First-principles data

At the rev-vdW-DF2 level, SiH3Cl adsorbed on Si-terminated Mo3Si(110) precovered with 8.9 Si per nm² (1.35 nm² cell) shows a Si–H bond length in the adsorbate of 1.49 Å and a Si–Cl bond length in the adsorbate of 2.08 Å.